With DFT (r2SCAN), we obtain for a silicon dangling bond back-bonded to three O atoms with an F atom added, near the interface of SiO2 on silicon(111) (4.8 Å into the amorphous SiO2 from interface 2) (remark: one site in one model; the site was built around H, so may be tight; a lower structure may be missing; not checked against measurements) an E_bind(F) referenced to F interstitial 4.2 Å deep in a-SiO2, EF = EV of Si, positive for binding of 4.53 eV, an E_bind(F) referenced to F interstitial 4.2 Å deep in a-SiO2, EF = (EV + EC)/2 of Si, positive for binding of 4.15 eV and a F binding energy (positive if bound) relative to interstitial F 4.2 Å into amorphous SiO2, Fermi level at the CBM of Si of 3.77 eV.